Calculated properties

Crystal & Space group & System & measured & Functional & Remark & Result \\
\hline
Au$_4$Ag$_5$Sn$_3$ & P3m1, No. 156 & - & - & PW91 & - & density of states within about 0.4 eV of the Fermi level 0.246 states/eV per atom \\
ZrS2 & Fm-3m & - & - & PBEsol & doubtful & density of states within about 0.2 eV of the Fermi level 0.177 states/eV per atom \\
NdFeNi$_4$ & P-6m2, No. 187 & -1.2% uniaxial strain along [0001] & - & PBEsol & - & density of states within about 0.2 eV of the Fermi level 2.303 states/eV per atom; spin polarisation near the Fermi level 32.65 %; largest spin moment on one atom 2.833 μB; energy relative to the unstrained cell -17.47 meV/atom; uniaxial stress, positive in tension -2.953 GPa \\
MoTiSr$_{2}$O$_{6}$ & I4/m, #87 & - & - & r2SCAN & - & density of states within about 0.2 eV of the Fermi level 0.318 states/eV per atom; spin polarisation near the Fermi level 68.80 %; largest spin moment on one atom 0.895 μB \\
CSi$_3$ & P3m1, No. 156 & -0.5% uniaxial strain along [0001] & - & GFN1-xTB (tight binding) & - & lowest optical phonon at the zone centre (negative if imaginary) 124.4 cm⁻¹ \\
Nb$_3$Sb & Pm-3n, No. 223 & -3.6% biaxial strain in the (001) plane & - & LDA & doubtful & density of states within about 0.2 eV of the Fermi level 0.463 states/eV per atom \\
HfTaSnS$_6$ & P3m1, No. 156 & at 4 GPa & - & MS2 & - & computed band gap 0.00 eV \\
YCr$_4$Mn$_4$Fe$_4$ & I4/mmm, No. 139 & - & - & PBE & - & volume 12.4 Å³/atom \\
AuBr & - & sheet, +1.5% uniaxial strain in its plane, at right angles to a shortest lattice vector & - & HSEsol & - & electron affinity 3.07 eV \\
CdZnW$_2$O$_8$ & P2, No. 3 & +1.5% shear strain between [001] and [010] & - & PBEsol & - & computed smallest direct gap 2.937 eV \\
Nb$_2$CIn MAX phase & P6$_3$/mmc, No. 194 & - & - & r²SCAN+SOC & - & volume 15.8 Å³/atom \\
MgZnO2 & P3m1 & +3% biaxial strain in the (11-20) plane & Mg0.5Zn0.5O (alloy): band gap 4.5 eV (film) & GW (G₀W₀@LDA) & - & computed band gap 3.58 eV \\